First-principles data

Co<sub>2</sub>Pd<sub>2</sub>Ni<sub>3</sub>(11-20) (R3m), slab thickness = 5.1 Å by r2SCAN => total magnetic moment per atom 1.01 μ_B/atom
cobaltous oxide(11-20) (P6<sub>3</sub>mc), slab thickness = 8.6 Å by HSEsol (remark: not the ground state) => total magnetic moment per atom 1.17 μ_B/atom
CoCu<sub>2</sub>Al<sub>4</sub>(010) (Cm), slab thickness = 5.5 Å by LDA => total magnetic moment per atom 0.05 μ_B/atom
dysprosium oxysulfide (P-3m1) by HSE06 => total magnetic moment per atom 2.00 μ_B/atom
FePd<sub>6</sub>Zn<sub>5</sub>(100) (C2/m), slab thickness = 19.6 Å by HSE06 => total magnetic moment per atom 0.32 μ_B/atom
LaUAs<sub>2</sub> (P4/mmm) by PBEsol+SOC => total magnetic moment per atom 0.50 μ_B/atom
Fe<sub>6</sub>Co<sub>5</sub>NiPt<sub>2</sub> (Amm2) by EV93 => total magnetic moment per atom 1.89 μ_B/atom
MnFe<sub>2</sub>Ni<sub>3</sub>(100) (P4/nmm), slab thickness = 3.5 Å by r2SCAN => total magnetic moment per atom 2.14 μ_B/atom
Ni<sub>3</sub>Cu(110) (P4/mmm), slab thickness = 8.7 Å by vdW-DF-cx => total magnetic moment per atom 0.45 μ_B/atom
Ti<sub>3</sub>Co<sub>5</sub>Al<sub>2</sub> (P4/mmm) by PBEsol => total magnetic moment per atom 0.23 μ_B/atom
FeCoZn(100) (I4mm), slab thickness = 11.4 Å by r2SCAN => total magnetic moment per atom 1.53 μ_B/atom
ZrVS<sub>2</sub>Se<sub>2</sub> (P2/m) by TASK => total magnetic moment per atom 0.17 μ_B/atom
ordered FeCo<sub>2</sub>In<sub>0.25</sub>Ga<sub>0.75</sub> (Pm-3m) by LDA => total magnetic moment per atom 1.24 μ_B/atom
Mn<sub>2</sub>Zr<sub>2</sub>CGe<sub>2</sub>(100) (I4/mmm), slab thickness = 3.8 Å by r2SCAN => total magnetic moment per atom 1.17 μ_B/atom
GdPdSb, (10-10)-oriented film, thickness t ≈ 8 Å by HSE06 => total magnetic moment per atom 2.33 μ_B/atom
Tl2MnBr4Cl2 (I4/mmm) by r2SCAN => total magnetic moment per atom 0.33 μ_B/atom
WMnFeAl(110) (F-43m), slab thickness = 4.1 Å by SOGGA => total magnetic moment per atom 0.52 μ_B/atom
L12 CrNi3 (Pm-3m) by vdW-DF2 => total magnetic moment per atom 0.55 μ_B/atom
SrCrNiP2 (I-4m2), (100) surface, 3.8 Å film by optB86b-vdW+SOC => total magnetic moment per atom 0.40 μ_B/atom
CoPt3 (R-3m), (11-20) surface, 8.2 Å film by optB88-vdW => total magnetic moment per atom 0.73 μ_B/atom
γ-manganese(IV) oxide(001) (C2/m), slab thickness = 15.0 Å by HSE06 (remark: not the ground state) => total magnetic moment per atom 1.00 μ_B/atom
TiFe<sub>2</sub>Rh(110) (F-43m), slab thickness = 4.2 Å by vdW-DF (remark: doubtful) => total magnetic moment per atom 1.07 μ_B/atom
Sc<sub>4</sub>AgCu(110) (P4/mmm), slab thickness = 9.1 Å by vdW-DF-cx => total magnetic moment per atom 0.00 μ_B/atom
AuCu3-type UPb3 (Pm-3m) by PBEsol+SOC (remark: not the ground state; doubtful) => total magnetic moment per atom 0.45 μ_B/atom